Computed values

[PBEsol] Cd₂Mg₂Se₃S (Imm2): bulk modulus B = 71 GPa
[PBEsol] InAl₃S₂Se₄ (P1): bulk modulus B = 30 GPa
[PET-OMat-S+D3(BJ) (machine-learned potential)] BiKSTe (R3m): bulk modulus B = 34 GPa
[PBEsol] Al₂Pt₅Gd (I4/mmm): bulk modulus B = 193 GPa
[PBEsol] YLa₂Mg (I4̄m2): bulk modulus B = 35 GPa
[PBEsol] Cu₂YLa (P4/mmm): bulk modulus B = 68 GPa
[MACE-MPA-0 (machine-learned potential)] CuHg2GaTe4 (Cm): bulk modulus B = 37 GPa
[PET-OMat-S (machine-learned potential)] AlAu₂La (R3̄m) (remark: doubtful: it relaxed to a cell whose proportions differ from the given one's by over 8%): bulk modulus B = 82 GPa
[PBEsol] Na₂KP (Pmmn): bulk modulus B = 17 GPa
[PBEsol] BiAlCd₂O₆ (R3): bulk modulus B = 151 GPa
[SevenNet-0 (machine-learned potential)] TlNO₃ (R3m): bulk modulus B = 16 GPa [expt.: TlNO3 (Pnma): bulk modulus 23.5 GPa]
[PET-OMAD-S (machine-learned potential)] GaAlAsSb (R3m): bulk modulus B = 54 GPa
[PBEsol] Ca₂NF (Fd3̄m): bulk modulus B = 75 GPa
[PET-OMat-S (machine-learned potential)] Zn₃Zr₂Ti (P4/mmm): bulk modulus B = 106 GPa
[PBEsol] AlGa₂ScN₄ (P2/m): bulk modulus B = 230 GPa
[PBEsol] SnNaKF₆ (P312): bulk modulus B = 22 GPa
[MACE-MPA-0+D3(BJ) (machine-learned potential)] IrCdRbBrCl₅ (P1): bulk modulus B = 16 GPa
[PBEsol] V4GePN2 (P-6m2): bulk modulus B = 223 GPa
[PET-MAD-S 1.6 (machine-learned potential)] IrCsS₂ (P3̄m1): bulk modulus B = 71 GPa
[PBEsol] Cu₄NiPd (P4/mmm): bulk modulus B = 184 GPa
[PBEsol] CdAgCuGeS₂Te₂ (C2): bulk modulus B = 57 GPa
[MACE-MPA-0 (machine-learned potential)] RhTi₂C (P6₃/mmc): bulk modulus B = 180 GPa
[MACE-MPA-0 (machine-learned potential)] Al₂PtRu (P4/mmm): bulk modulus B = 220 GPa
[PBEsol] Cu₃HfSe₂S₂ (Cmm2): bulk modulus B = 37 GPa